First-principles data

According to HISS+SOC, rhombohedral AuRh3La2 in R-3m, rhombohedral has a density of states within about 0.2 eV of the Fermi level of 0.536 states/eV per atom. According to LDA (VWN), tetragonal ZnYCdCa in P4mm, tetragonal has a density of states within about 0.2 eV of the Fermi level of 0.794 states/eV per atom and a mean Fermi velocity of 3.775 10⁵ m/s. According to DFT (PBEsol), monoclinic ordered MoGe0.5Si1.5 in Cm, monoclinic has a density of states within about 0.2 eV of the Fermi level of 0.097 states/eV per atom, a shear modulus (Hill average) of 179.6 GPa, a Young's modulus (Hill average) of 418.9 GPa, a Drude plasma energy (mean over directions) of 2.370 eV, a resistivity times mean free path, ρλ (mean over directions) of 52.22 10⁻¹⁶ Ω m² and a Poisson's ratio (Hill average) of 0.166. At the optB86b-vdW level, monoclinic WBaP3 in C2/m, monoclinic shows a density of states within about 0.2 eV of the Fermi level of 0.373 states/eV per atom. At the r2SCAN-L level, trigonal Ga2C in P-3m1, trigonal (fixed Al2C cell) shows a density of states within about 0.2 eV of the Fermi level of 0.257 states/eV per atom and a mean Fermi velocity of 6.783 10⁵ m/s. At the DFT (PBEsol) level, monoclinic Ag4ScY in C2/m, monoclinic (biaxial ε∥ = +1%, (010) plane) shows a density of states within about 0.2 eV of the Fermi level of 0.411 states/eV per atom, an energy relative to the unstrained cell of 1.275 meV/atom and a mean in-plane stress, positive in tension of 1.104 GPa. According to vdW-DF, IrCoSi2 in Pmn21 (on the lattice of IrPdSi2) has a density of states within about 0.2 eV of the Fermi level of 0.790 states/eV per atom. According to SCAN+rVV10, tetragonal RuNb3 in P4/mmm, tetragonal has a density of states within about 0.2 eV of the Fermi level of 0.500 states/eV per atom and a mean Fermi velocity of 5.951 10⁵ m/s. At the hybrid DFT (HSE06) level, rhombohedral NbTi2ZrN4 in R3m, rhombohedral shows a density of states within about 0.2 eV of the Fermi level of 0.332 states/eV per atom. At the rMS-RPBEl level, orthorhombic ordered Sn0.6Si0.4 in Imm2, orthorhombic (-1% axial strain in the [010] direction) shows a density of states within about 0.2 eV of the Fermi level of 0.037 states/eV per atom. According to SG4, Ga3AlN3P in P3m1 has a density of states within about 0.2 eV of the Fermi level of 0.063 states/eV per atom. At the DFT (r2SCAN) level, hexagonal Y3La in P-6m2, hexagonal (fixed LaSc3 cell) shows a density of states within about 0.2 eV of the Fermi level of 1.481 states/eV per atom, a mean Fermi velocity of 2.670 10⁵ m/s, a Drude plasma energy (mean over directions) of 3.640 eV, a Drude plasma energy (in the basal plane) of 3.414 eV, a Drude plasma energy (along c) of 4.056 eV and a resistivity times mean free path, ρλ (mean over directions) of 12.67 10⁻¹⁶ Ω m². At the BEEF-vdW level, tetragonal GaNi2Hf3 in P4/mmm, tetragonal shows a density of states within about 0.2 eV of the Fermi level of 0.802 states/eV per atom. According to TASK, Mg3AlN3 in P4/mmm has a density of states within about 0.2 eV of the Fermi level of 0.342 states/eV per atom. At the MN15-L level, orthorhombic Zr3MgN in Pmmm, orthorhombic (-3.6% [100] uniaxial strain, lateral dimensions fixed) shows a density of states within about 0.2 eV of the Fermi level of 0.610 states/eV per atom. According to DFT (PBEsol), orthorhombic Cd3Pt in Pmmm, orthorhombic (fixed PtAu3 cell) has a density of states within about 0.2 eV of the Fermi level of 0.274 states/eV per atom, a mean Fermi velocity of 10.63 10⁵ m/s, a Drude plasma energy (mean over directions) of 7.724 eV and a resistivity times mean free path, ρλ (mean over directions) of 10.20 10⁻¹⁶ Ω m².